| formula | symmetry | system | theory | remark | result |
|---|---|---|---|---|---|
| Si vacancy near the interface of HfO2/SiO2 on Si0.75Ge0.25(001) strained to Si | - | 3.1 Å into the Si0.75Ge0.25 from interface 1, its upper (001) face against SiO2 | r2SCAN | one site in one model; shallow levels aren't counted; the defect moves or rebonds away from this site | defect charge q stable over the whole Si0.75Ge0.25 bandgap -4 e |
| amorphous HfO2 with 6.7 OH per 100 Å² of surface | - | reaction O-H* + HfI4 → O-HfI3* + HI at a full inhibitor layer of bis(dimethylamino)dimethylsilane (bound by SiMe2(NMe2)2 + H* → SiC4H12N* + C2H7N; 1.7 per nm²), 1.19 nm² supercell, gas pressure 10 Pa | transition-state theory on HSE06-D3(BJ)//r2SCAN+rVV10 | not checked against measurements; an unconfirmed saddle; includes a rearrangement of the surface; one patch of a glass that a learned potential made; other bonds change too; with estimated vibrations | log10 of the net rate per site in s⁻¹ at 150 °C, for this reaction in the absence of competing ones 4.0; log10 of the net rate per site in s⁻¹ at 250 °C, for this reaction in the absence of competing ones 3.9; log10 of the net rate per site in s⁻¹ at 350 °C, for this reaction in the absence of competing ones 3.9 |
| phosphosilicate glass (PSG) with P:Si = 1:8 (Si32P4O74 model) | - | reaction Si-O + HCl → Si-Cl + H-O of one molecule with one Si-O bond, at the top of the reaction barrier for one typical 1.63 Å bond, first shell of attacked Si: 4 O, of departing O: 2 Si, starting angle at O 156° | r2SCAN+rVV10 | the glass is a bond-switching model; the highest of 3 saddles; a higher saddle may lie on the way | r(Si_attacked–O_leaving) 2.49 Å; Si–Cl distance (attacked atom to the molecule's Cl) 2.17 Å; separation between the incoming molecule's Cl and the transferred H 2.72 Å; d(O_leaving–H_transferred) 0.98 Å |
| gas-phase reaction Cu(acac)(SMe2) → Cu(acac) + Me2S | - | acac: acetylacetonato | a collision-limit estimate on ωB97M(2)//PBE0-D3(BJ) | not checked against measurements | log10 of an upper bound on the high-pressure rate constant in s⁻¹ at 200 °C 2.7; log10 of an upper bound on the high-pressure rate constant in s⁻¹ at 300 °C 5.3; log10 of an upper bound on the high-pressure rate constant in s⁻¹ at 400 °C 7.2 |
| the gas-phase dissociative electron attachment e⁻ + TiF(NH2) → TiF⁻ + NH2 | - | - | r2SCAN-D4//ωB97X-D3(BJ) | not checked against measurements | thermochemical reaction threshold ΔE(0 K) 3.22 eV |
| loss of one H atom from adsorbed CH3N(C)CH2CNCH3 to the Co(0001) surface, leaving CH3N(C)CH2CNCH2* and H* | - | - | RPBE//rev-vdW-DF2 | not checked against measurements | Δ_rE for separately adsorbed species 0.68 eV |
| 4H-SiC | - | pair made of a Cl substitutional on C and a vacant Si site (Cl(C)–Va(Si)), 4H polytype, charge 0, spin 1/2, on the hexagonal site of C and the quasi-cubic site of Si, about C1 symmetry, nucleus: C with 4 Si at 1.87 to 1.90 Å, 2.93 Å from the atom with the most spin | HSE06 | - | isotropic HFCC for ¹³C 15.0 MHz; anisotropic ¹³C HFC A_aniso (A∥ = A_iso + 2A_aniso) 3.23 MHz; local spin population from Voronoi analysis 0.029 electrons; N_s↑ − N_s↓ in the atom's PAW sphere 0.003 electrons; spin-up minus spin-down p occupation in the atom's PAW sphere 0.016 electrons |
| AlNaGe | P4/nmm, No. 129 | r2SCAN-relaxed structure | LAK | - | a-axis ρ₀λ figure of merit in the constant-mean-free-path approximation 64.3 ×10⁻¹⁶ Ω m²; ρ₀λ product along c (constant mean free path approximation) 862 ×10⁻¹⁶ Ω m²; resistivity-mean free path product ρλ in the constant-λ approximation (from the orientationally averaged conductivity) 93.0 ×10⁻¹⁶ Ω m² |
| ligand redistribution GeCl4(g) + BH3(g) → GeHCl3(g) + BH2Cl(g) | - | - | PBE0-D3(BJ)//ωB97X-D3(BJ) | not checked against measurements | activation enthalpy ΔH‡ at 298 K for the singlet pathway from isolated reactants 24.3 kJ/mol |
| wurtzite GaN with Y on 16.7% of the cation sites | - | (0001) film at -2% biaxial strain, one quasi-random Ga40Y8N48 cell | LDA | not checked against measurements | squared thickness-mode coupling factor k_t² 2.5 % |
| amorphous In-Ga-Zn-O (In:Ga:Zn = 3:2:1) | - | O atom (bonded to 2 In, 1 Ga and 1 Zn; 3.18 Å from the defect) at an O vacancy (charge 0; the missing O was bonded to 2 In and 1 Ga; nearest metals In at 1.7 Å, In at 1.8 Å, Ga at 2.4 Å, In at 3.0 Å and Ga at 3.4 Å) | r2SCAN | such values missed their lab check; a learned potential made the glass | C_Q(¹⁷O) 1.16 MHz; asymmetry η_Q of the quadrupole coupling tensor 0.68 |
| bare Ru(0001) | - | reaction Hf(NMe2)4 → C8H23HfN4* + H* (by C-H scission; Hf(NMe2)4 = tetrakis(dimethylamido)hafnium) at a full inhibitor layer of acetic acid (bound by AcOH → C2H3O2* + ½ H2; 7.6 per nm²), 1.57 nm² cell, gas at 10 Pa | transition-state theory on rev-vdW-DF2//r2SCAN+rVV10 | not checked against measurements; a higher saddle may lie on the way; a product has no bond to the surface, and might desorb; the inhibitors move aside, over an unknown barrier; with estimated vibrations | common logarithm of the rate coefficient for the reverse process (per second) at 250 °C 0.0 |
| gaseous Ti(NMe2)2(OH) | - | name: bis(dimethylamido)(hydroxo)titanium | ωB97X-D3(BJ) | - | Ti(center)–N(ligand) distance 1.903 Å; d(Ti–O) 1.826 Å; angle N-Ti-N 121 degrees; smallest N–Ti–O bond angle 116 degrees; ∠(N–Ti–O)_max 122 degrees |
| transfer of one oxygen atom from adsorbed CH3O to the Mo/N-terminated β-Mo2N(001) surface to leave adsorbed CH3 | - | - | RPBE//rev-vdW-DF2 | - | E_a from the adsorbed reactant 1.54 eV |
| a-InGaZnO4 model prepared by cooling at 270 K/ps | - | O atom (neighbours In at 2.06 Å (which has 5 O), In at 2.06 Å (5 O), In at 2.10 Å (5 O); 3.3 Å from the defect) at an O vacancy (charge 0; the missing O was bonded to 2 In and 1 Ga; nearest metals Ga at 1.6 Å, In at 1.7 Å, In at 2.5 Å, In at 3.5 Å and In at 3.5 Å), convolved with a 1 eV broadening function, energies calibrated on the observed peak of ZnO | r2SCAN with half a core hole | not checked against measurements; a learned potential made the glass | O K-edge XANES peak height (absolute cross section, peak 1 of 4) 0.82 Mb; O K-edge absorption cross section at the 2nd of 4 peaks 0.79 Mb; O K-edge XANES intensity at the top of peak 3 of 4 (as a cross section) 0.78 Mb; O K-edge XAS peak cross-section (peak 4 of 4) 0.55 Mb |
| amorphous In-Zn oxide (In:Zn = 1:1) | - | O atom (bonded to 2 In and 2 Zn; 2.85 Å from the defect) at an O vacancy holding one H (charge -1; as H on metal; the missing O was bonded to 3 In and 1 Zn; nearest metals In at 1.7 Å, In at 2.3 Å, In at 2.5 Å, In at 2.5 Å and Zn at 3.5 Å) | r2SCAN | not checked against measurements; a learned potential made the glass; it may ionize in a larger cell; metals trap two of the electrons, and in HSE06 such forms are almost never as stable as charge +1; without the cell's charged background, about 0.2 eV higher per unit of positive charge; with the core hole its sign may differ | initial-state contribution to the O 1s binding energy shift from the average over O atoms in the defect-free film 0.00 eV; O 1s BE shift (initial state only, same atom, defective minus pristine) 0.15 eV |
| SiO2 in a low-density amorphous state | - | one He atom | PBE0-D3(BJ) on r2SCAN+rVV10 geometries | not checked against measurements; the glass is a bond-switching model | median over 5 cells of the minimum solution energy (relative to the free gas, negative if bound) -0.05 eV |
| diamond cubic Si | Fd-3m, No. 227 | pair made of an Au substitutional and a N substitutional (Au(Si)–N(Si)), charge +1, spin 1/2, about C1 symmetry, nucleus: Si with 4 Si at 2.35 to 2.36 Å, 3.76 Å from the atom with the most spin | PBEsol on HSE06 geometries | the isotropic part lacks core polarization | isotropic hyperfine interaction with the ²⁹Si nucleus -16.1 MHz; silicon-29 dipolar hyperfine coupling constant (A∥ − A_iso)/2 -4.30 MHz |
| GaN with dual cation substitution by Mg (16.7%) and Nb (8.33%) in the layered-hexagonal (h-BN-type) phase, layers held planar | - | fully relaxed, single Ga36Mg8Nb4N48 SQS | r2SCAN | not checked against measurements | lattice parameter a 3.383 Å; c lattice parameter 4.589 Å |
| first transition state in the aqueous cleavage of the Si-O bond of Si-OH at a corner of the cage Si4O6, whose other corners bear H (a cluster model of SiO2) by H3PO4 | - | 3 further explicit waters, etchant at 1 mol/L, associative path; at this point: Si-O forms | B3LYP-D4/C-PCM | - | Si–O distance to the leaving group 1.619 Å; imaginary frequency (absolute value) 95 cm-1; internuclear distance of the nascent Si–O bond 2.347 Å; bond angle between the attacking and departing groups 78 degrees |
| loss of one H atom from adsorbed SiH2Br2 to the Mo(110) surface, leaving SiHBr2* and H* | - | - | rev-vdW-DF2 | this method missed its lab check; it probably has a faster way to split; the saddle is mainly another motion than the bond's breaking; further bonds break past the saddle | E_a from the adsorbed reactant 0.08 eV; E_a,app (from the gas-phase reactant) -2.64 eV |
| gaseous CrI3 | - | name: chromium triiodide | ωB97M-V//ωB97X-D3(BJ) | not checked against measurements; spin-contaminated; probably a little low, as the bonds to iodine come out too short | vertical detachment energy (VDE) of the anion 4.52 eV |
| CO on clean monoclinic ZrO2(-111) | - | adsorbed as the whole molecule, 0.75 per square nanometre | r2SCAN+rVV10 in VASP | - | E_ad (negative values indicate attraction to the surface) -0.57 eV |
| dissociative electron ionisation of an isolated SbOBr2 molecule into SbOBr⁺, atomic bromine and 2 outgoing electrons | - | - | B2GP-PLYP-D3(BJ)//ωB97X-D3(BJ) | not checked against measurements | thermochemical reaction threshold ΔE(0 K) 10.92 eV |